Calculated properties

Task: estimate the PBEsol on HSE06 geometries result for zinc on the silicon site in zincblende Si₀.₅Ge₀.₅ in F-43m (an ordered alloy, charge -1, spin 1/2, about Cs symmetry, nucleus: Ge with 4 Si at 2.40 to 2.41 Å, 3.89 Å from the atom with the most spin, mean of 2 alike) (remark: probably depends on the cell's size; the isotropic part lacks core polarization).
Answer: isotropic component of the germanium-73 hyperfine tensor -3.35 MHz and ⁷³Ge axial hyperfine parameter b (defined by A∥ = a + 2b) -1.57 MHz

Task: estimate the HSE06 result for Ga on Ge's site next to S on Ge's site in diamond-cubic Ge in Fd-3m (at the measured lattice, charge 0, spin 1/2, about C3v symmetry, nucleus: Ge with 4 Ge at 2.45 to 2.46 Å, 3.94 Å from the atom with the most spin, mean of 6 alike) (remark: the cell is far too small for this state; sensitive to the k-mesh; rough, as it's sensitive to the k-mesh; the isotropic part lacks core polarization).
Answer: isotropic component of the germanium-73 hyperfine tensor -20.1 MHz and ⁷³Ge axial hyperfine parameter b (defined by A∥ = a + 2b) -0.52 MHz

Task: estimate the r²SCAN on HSE06 geometries result for yttrium on the germanium site in alpha-quartz germanium(IV) oxide (charge 0, spin 1/2, about C1 symmetry, nucleus: Ge with 4 O at 1.74 Å, 3.69 Å from the atom with the most spin) (remark: a lower, rearranged state exists; the isotropic part lacks core polarization).
Answer: isotropic component of the germanium-73 hyperfine tensor 0.84 MHz and ⁷³Ge axial hyperfine parameter b (defined by A∥ = a + 2b) -0.06 MHz

Q: What does DD-PBE0 on HSE06 geometries give for germanium on the zirconium site neighboring germanium on the zirconium site in monoclinic zirconium(IV) oxide (charge -1, spin 1/2, about C1 symmetry, nucleus: Ge with 5 O at 1.85 to 1.97 Å, part of the defect, 4.15 Å from the atom with the most spin) (remark: this charge is never the stable one; the isotropic part lacks core polarization)?
A: The isotropic component of the germanium-73 hyperfine tensor is -2.83 MHz and the ⁷³Ge axial hyperfine parameter b (defined by A∥ = a + 2b) is -0.07 MHz.